DFT results

gaseous CaH2, name: calcium dihydride by ωB97M-V without VV10//ωB97X-D3(BJ) => dipole moment 0.08 D
a-Si3N4 with 4.3 NH2/nm² and 4.3 NH/nm², reaction [C2H3O2]* + HfCpCl3 → Cl* + [C2H3O2]Hf(C5H5)Cl2 (HfCpCl3 = trichloro(cyclopentadienyl)hafnium) at a full inhibitor layer of acetic acid (bound by AcOH + NH2* → C2H3O2* + NH3; 4.3 per nm²), 1.16 nm² cell, gas at 10 Pa by transition-state theory on r2SCAN+rVV10 (remark: not checked against measurements; from a constrained structure, not a true saddle; its edge-sharing tetrahedra may be unusually reactive; one patch of a glass that a learned potential made; the slab has a lower form; the true top may be higher; with estimated vibrations) => Arrhenius activation energy of the reaction from the adsorbed state (250 °C) 1.44 eV, log10 of the prefactor of the reaction from the adsorbed state in s⁻¹ (250 °C) 13.1, log10 of the rate constant of the reaction from the adsorbed state in s⁻¹ (250 °C) -0.7, log10 of the reaction probability per collision (250 °C) -12.0
Pt2Si3 (space group P63/mmc), r2SCAN structure by HSE06 + Boltzmann transport with a constant mean free path (remark: the same calculation in r2SCAN missed its lab check) => ordinary weak-field Hall coefficient at 295 K (negative if electron-like) (field along a) 2.34 ×10⁻¹⁰ m³/C, ordinary weak-field Hall coefficient at 295 K (negative if electron-like) (field along c) 0.279 ×10⁻¹⁰ m³/C, ordinary weak-field Hall coefficient at 295 K (negative if electron-like) (averaged over directions) 1.65 ×10⁻¹⁰ m³/C
cubic scandium(III) oxide, Zr-on-Sc substitution, on the 8a site with 6 O neighbours at a mean 2.12 Å by HSE06 (remark: a charge may not be stable; this method missed its lab check on levels) => zero phonon line (hole capture at charge 0) 5.09 eV, relaxation energy (hole capture at charge 0) 1.09 eV, mean phonon energy (hole capture at charge 0) 65 meV, lower bound on the Huang Rhys factor (hole capture at charge 0) 16.8, classical barrier to nonradiative capture (hole capture at charge 0) 3.68 eV, emission peak if radiative (hole capture at charge 0) 4.00 eV
B2 ruthenium aluminide, Be-on-Ru substitution by PBEsol (remark: not checked against measurements) => relaxation volume -1.4 Å³, slope of the formation energy with tensile biaxial strain in the (001) plane 21 meV/%, slope of the formation energy with tensile strain under uniaxial stress along [100] 7 meV/%
Ge(100)-(2×1), with one H on each dimer atom, gain peak (mostly the Ge-H stretch of GeH bonded to three Ge) in the infrared difference spectrum (after less before, reacting groups only, field normal to the surface, 20 cm-1 line width) of the step Ge-H* + Hf(NMe2)4 → Ge-Hf(NMe2)3* + HNMe2, 1.3 nm² cell by r2SCAN+rVV10 (remark: not checked against measurements; this method's intensities are noisy on Si and Ge, and weak ones by twofold or more; the product may have lower forms) => infrared intensity gained (per cell, as that of one line of the same height) 52 km/mol
HfSiO4 in non-crystalline form, reaction Hf-O + H2 → Hf-H + H-O of one molecule with one Hf-O bond, at one 1.94 Å bond picked for a low transition state and for a low product, with the attacked Hf bonded to 7 O, and the leaving O to 2 Hf at an angle of 122° to the bond by r2SCAN+rVV10 (remark: a learned potential made the glass; other bonds change too) => zero-point correction to the energy of the molecule beside the bond before it reacts (relative to the free gas and the empty glass) 0.18 eV
bond-switching model of amorphous SiO2 at normal density, reaction Si-O + HF → Si-F + H-O of one molecule with one Si-O bond, at one 1.64 Å bond picked for a low product, with the attacked Si bonded to 4 O, and the leaving O to 2 Si at an angle of 143° to the bond by rev-vdW-DF2 on r2SCAN+rVV10 geometries (remark: barely checked against measurements; the glass is a bond-switching model; probably about 0.2 eV too low, to judge by coupled cluster on molecules) => transition-state energy (relative to the free gas and the empty glass) 0.66 eV, activation barrier (from the molecule's lowest state beside the bond) 0.99 eV
the gas-phase dissociative ionization e⁻ + SiEt(NMe2)3 → Si(NMe2)3 + C2H5⁺ + 2 e⁻ by PBE0-D3(BJ)//ωB97X-D3(BJ) (remark: not checked against measurements) => thermochemical threshold energy at 0 K 11.71 eV
hcp Ru(0001)/NaCl-type HfN(001)/hcp Ru(0001) double interface enclosing 4 atomic planes of HfN, listed from the bottom up, matched at 5:3:5 surface cells, strained by up to 2.3%, each crystal's close-packed rows turned from the last one's by 14° then 14° by r2SCAN (remark: an idealized interface) => interlayer spacing (between the HfN and the upper Ru) 2.50 Å, shortest N-Ru distance (between the HfN and the upper Ru) 2.34 Å, shortest Hf-Ru distance (between the HfN and the upper Ru) 2.56 Å
W–O bond cleavage in WO2(OH)-OWO2OH (a cluster model of WO3) by OH⁻ in aqueous solution, no further explicit waters, etchant at 1 mol/L, hydrolysis by ωB97M-V/SMD//B3LYP-D4 (remark: this method missed its lab check; includes the metal's uptake of water; the metal may hold too few waters; with so few waters the separated reactants lie too high, so the etchant seems too reactive; forms with a further bridge, which can be much lower, were left out) => Gibbs energy of the reactant complex relative to the separated reactants (25 °C) -138.5 kJ/mol, Gibbs energy of the transition state relative to the separated reactants (W-O breaks, 25 °C) -122.2 kJ/mol, Gibbs energy of the product complex relative to the separated reactants (25 °C) -123.9 kJ/mol
gaseous Sn(CF3), name: (trifluoromethyl)tin by CCSD(T)//ωB97X-D3(BJ) (remark: not checked against measurements) => vertical ionization energy 7.82 eV, adiabatic ionization energy 7.73 eV, vertical electron affinity 1.62 eV, adiabatic electron affinity 1.72 eV, anion vertical detachment energy 1.79 eV
gas-phase reaction SiCl3(NHEt) → SiHCl3 + HN=CHMe by CCSD(T)//PBE0-D3(BJ) (remark: not checked against measurements) => activation enthalpy at 298 K (one step) 305.2 kJ/mol
1,2,4-triazole adsorbed on bare β-Mo2N(001), coverage 0.69 per nm², intact by vdW-DF2 (remark: the surface is metastable, as it has a lower form) => shortest bond from adsorbate C to surface Mo 2.29 Å
rearranged OH-bearing amorphous Al2O3 surface at an adsorbed HCl coverage of 7.2 nm⁻², 1.11 nm² cell by r2SCAN+rVV10 (remark: a rebuilt layer, which a real surface needn't reach; one patch of a glass that a learned potential made) => highest occupied level of the slab's upper half (relative to vacuum) -7.71 eV, lowest unoccupied level of the slab's upper half (relative to vacuum) -3.26 eV
gas-phase reaction Ni(mmp)2 → Ni(mmp) + mmp, mmp: 1-methoxy-2-methyl-2-propoxo by a collision-limit estimate on PBE0-D3(BJ) (remark: not checked against measurements) => log10 of an upper bound on the high-pressure rate constant in s⁻¹ (200 °C) -23.5, log10 of an upper bound on the high-pressure rate constant in s⁻¹ (300 °C) -15.7, log10 of an upper bound on the high-pressure rate constant in s⁻¹ (400 °C) -10.2